[r2SCANh] Ag2HgSiTe2Se2 [C2, no. 5]: heat of formation = -0.3 eV per atom
[r²SCAN] Sr2CoScAsO3 [P4/nmm, no. 129]: heat of formation = -2.6 eV per atom
[r2SCAN+rVV10] SbTe5 [P2/m, no. 10]: heat of formation = 0.0 eV per atom
[r²SCAN] CaHfGeO5 [C2/c]: heat of formation = -3.0 eV per atom
[r²SCAN] Hf2Se3 [Cc, no. 9]: heat of formation = -1.5 eV per atom
[r²SCAN] MgBeSe2 [I-42d, no. 122]: heat of formation = -1.2 eV per atom
[r2SCAN+rVV10] Pb4SeS3 [R-3m]: heat of formation = -0.7 eV per atom
[HSE] wurtzite-derived Mg2SbN3: heat of formation = -0.4 eV per atom